Calculated properties

According to ωB97X-D3(BJ), gaseous Ti(OC6H5)(N(CH3)2)3 has a permanent dipole moment of 2.13 D.
According to r2SCAN+rVV10//rev-vdW-DF2, dissociation of adsorbed cyclo[C(CH3)N(CH3)SiHN(CH3)] into cyclo[C(CH3)N(CH3)SiN(CH3)]* and H* on Ir(111) (remark: not checked against measurements) has a ΔE_rxn (species adsorbed separately) of 0.23 eV.
At the HSE06-D3//r2SCAN+rVV10 level, atomic H adsorbed on hydroxylated monoclinic HfO2(-111), with 2.3 terminal OH, 2.3 bridging OH and 2.3 H2O per nm² (coverage 0.76 per nm²) (remark: not checked against measurements; the program warned about an electronic state) shows an Ead (negative values indicate attraction to the surface) of -0.55 eV and an E(adsorbate/surface) − E(surface) − ½E(H2) of 1.72 eV.
According to PBE0-D3(BJ)/SMD//B3LYP-D4, the Sc-N bond-breaking step in wet etching of ScN (modeled by the Sc(OH)2(H2O)-NHSc(OH)2(H2O) cluster) by liquid water (3 further explicit waters, in pure water, hydrolysis) (remark: this method missed its lab check; the change with temperature is unreliable; the metal has fewer neighbors than in many solids, so may react far more easily than its film; the metal may hold too few waters; ωB97M-V's barriers on metals are below measured ones; forms with a further bridge, which can be much lower, were left out) has a log10(k_Eyring/s⁻¹) per bond at 80 °C in pure water of 5.7 and a log10(k_Eyring/s⁻¹) per bond at 160 °C in pure water of 6.7.
At the rev-vdW-DF2 level, the reaction cyclo[CCHCHCH(O)CHCH]* → cyclo[CCCHCH(O)CHCH]* + H* on Ru(10-15) shows a breaking C-H bond distance at the TS of 1.65 Å, an imaginary frequency of the transition state (magnitude, rigid slab) of 722 1/cm, a net adsorbate charge at the transition state from Bader analysis of -1.30 e and a ZPE correction to the forward barrier of -0.18 eV.
At the rev-vdW-DF2//r2SCAN+rVV10 level, adsorbed TiCl4 on clean GaN(10-10) (coverage 1.01 per nm², intact) (remark: not checked against measurements; partly dissociated, with a bond stretched by over 18%) shows an Ead (negative values indicate attraction to the surface) of -3.02 eV.
At the ωB97M-V//r2SCAN+rVV10 level, InCl3 on α-cristobalite SiO2(101) with 4.9 single silanols per nm² (coverage 0.61 per nm², intact) (remark: the same calculation in r2SCAN+rVV10 missed its lab check; counts from the monomer, though the vapour can be largely dimers) shows an Ead (negative values indicate attraction to the surface) of -1.30 eV.
At the ωB97M-V//ωB97X-D3(BJ) level, the gas-phase dissociation SiH3(NC4H8)⁺ → SiH3 + NC4H8⁺ (rearranged) (ligand: pyrrolidino) (remark: not checked against measurements) shows a 0 K dissociation energy of 1.23 eV.
According to ωB97M-V/SMD//B3LYP-D4 with 12 explicit outer waters, C2H4O2 in water (singlet, protonated at carboxyl O; ligand, in any protonation state: acetate) has an average combined charge of the outer solvating waters in the intrinsic atomic orbital scheme of 0.01 e.
According to ωB97M(2)//PBE0-D3(BJ), gaseous [MoF4]2 (remark: a ground state's spin is unsure) has an energy of the broken-symmetry singlet relative to the quintet of 0.8 kJ/mol.
At the DFT-LDA level, perovskite-type CaTiO3 ((001) film at -1% biaxial strain, space group P21/m) (remark: not checked against measurements) shows a theoretical Eg of 2.43 eV.
According to transition-state theory on rev-vdW-DF2//r2SCAN+rVV10, the reaction C5H7O2* + H2O → Hacac + OH* at a full inhibitor layer of acetylacetone (enol) (bound by Hacac → C5H7O2* + ½ H2; 2.7 per nm²) on bare W(110) (1.48 nm² cell, gas at 10 Pa) (remark: r2SCAN+rVV10 missed its lab check on layers' densities and losses) has an activation energy of the reaction from the adsorbed state, from the local Arrhenius slope at 250 °C of 0.49 eV, a base-10 logarithm of the unimolecular rate constant from the adsorbed state in s⁻¹ at 250 °C of 8.2, a base-10 logarithm of the reverse rate coefficient in s⁻¹ at 250 °C of 12.2, an Ea for desorption of the gaseous product (Arrhenius, 250 °C) of 1.94 eV, a log10 of the rate coefficient for desorption of the gaseous product in s⁻¹ at 250 °C of 2.0 and a base-10 logarithm of the reactive sticking coefficient, 250 °C of -16.9.
According to r2SCAN+rVV10//rev-vdW-DF2, solid W(C6H5O)6 (C6H5O has SMILES [O-]c1ccccc1) (molecular crystal, space group P21/c, 4 formula units per primitive cell) (remark: the same calculation in rev-vdW-DF2 missed its lab check on differences between like compounds) has a static-lattice sublimation energy of 217.3 kJ mol⁻¹ and a heat of sublimation at 298 K (approximated as static energy − 2RT) of 212.4 kJ mol⁻¹.
According to r2SCAN-D4//rev-vdW-DF2, solid Mo(C12H18)(CO)3 (C12H18 has SMILES Cc1c(C)c(C)c(C)c(C)c1C) (molecular crystal, space group Pbca, 8 formula units per primitive cell, hypothetical packing copied from the Cr analogue) (remark: the same calculation in rev-vdW-DF2 missed its lab check on differences between like compounds) has a static-lattice sublimation energy of 121.3 kJ mol⁻¹, a heat of sublimation at 298 K (approximated as static energy − 2RT) of 116.3 kJ mol⁻¹ and a D4 dispersion contribution to the static sublimation energy of 65.4 kJ mol⁻¹.
According to r2SCAN meta-GGA, the C_Si substitution at the CSL Σ5 (210)[001] symmetric tilt boundary in CaF2-structured NiSi2 (most stable site, one solute atom per 1.30 nm²) has a distance from the C solute to the nearest Si atom of 1.92 Å, a distance from the C solute to the nearest Ni atom of 2.03 Å, a Bader charge on the C solute atom of -2.67 e, a m_Hirshfeld of the C solute of 0.00 μB and a V_Voronoi of the C solute of 11.5 Å³.
According to ωB97M(2)//PBE0-D3(BJ), the gas-phase reaction NbCl4(NEtMe) → NbCl4 + NEtMe (remark: not checked against measurements) has a bond dissociation energy at 298 K (as an enthalpy) of 257.6 kJ mol⁻¹.